Calculated properties

r2SCAN-L predicts that Ca3SnPb2Te6 (space group C2/m) has a directionally averaged hole effective mass (harmonic mean) of 0.138 mₑ and an alloy formation enthalpy from the P4/mmm parent compounds CaSnTe2 and CaPbTe2 of 0.569 meV atom⁻¹.
DFT-LDA predicts that Cr4Ga (space group I4/m) has a volume of 11 Å3/atom.